Simulation summary

1. HfCl4 adsorbed on fluorinated anatase TiO2(001), with 4.7 terminal F per nm², coverage 0.78 per nm², intact: ωB97M-V//r²SCAN+rVV10 (remark: not checked against measurements; the real surface's reconstruction is left out) adsorption energy (negative if bound) -2.25 eV
2. trisilylamine adsorbed on fluorinated monoclinic HfO2(-111), with 18.3 F per nm², coverage 0.76 × 10¹⁴ cm⁻², molecular state: HSE06-D3//r²SCAN+rVV10 (remark: not checked against measurements; the surface is metastable, as it has a lower form; a bond of the surface opens) adsorption energy (negative if bound) -0.89 eV
3. SiF4 on the 0.5 ML threefold-O (2×1) precovered Mo(110) surface, coverage 0.89 × 10¹⁴ cm⁻², molecular state: rev-vdW-DF2 (remark: not checked against measurements; partly dissociated, with a bond stretched by over 18%; at best metastable, as a reacted form is lower in r2SCAN+rVV10) adsorption energy (negative if bound) -0.18 eV
4. cyclo[CH(SiI3)CHCHCHCH] adsorbate on the Si-terminated PtSi(011) facet (axes b < a < c): RPBE//rev-vdW-DF2 (remark: the same calculation in rev-vdW-DF2 missed its lab check) adsorption energy (negative if bound) -0.82 eV, formation energy (against HI(g), SiH4(g), CH4(g) and H2(g)) 4.05 eV
5. Cu(hfac)(vtms) adsorbed on Al-terminated θ-CuAl2(001) precovered with 21.9 Cu per nm², 1.83 nm² cell, hfac: hexafluoroacetylacetonate, vtms: vinyltrimethylsilane, SiC5H12: rev-vdW-DF2 (remark: this method missed its lab check on clean surfaces; the surface itself rearranges; the layer rearranges into a lower form than its reference; it may split as it lands; the layer is metastable) adsorption energy (negative if bound) -2.10 eV
6. HfBr4 adsorbed on Si-CH3-terminated a-SiO2 (4.1 Si-CH3 nm⁻²), coverage 0.69 × 10¹⁴ cm⁻², molecular state: HSE06-D3//r²SCAN+rVV10 (remark: not checked against measurements; one small patch, and a learned potential made the glass) adsorption energy (negative if bound) -1.11 eV
7. SiCl2 on the Si-terminated tetragonal MoSi2(112) surface at an initial N coverage of 7.3 atoms/nm², 1.24 nm² surface supercell: optB88-vdW//rev-vdW-DF2 (remark: the same calculation in rev-vdW-DF2 missed its lab check on clean surfaces; the surface itself rearranges; the layer has a lower arrangement that the search missed; may include a further rebuilding of the surface) adsorption energy (negative if bound) -1.91 eV, change in adsorption energy from the clean surface (positive if weaker) 0.20 eV
8. SO2 adsorbed on bare Cu(111), coverage 1.14 per nm², intact: r²SCAN+rVV10 (remark: this method missed its lab check) adsorption energy (negative if bound) -1.13 eV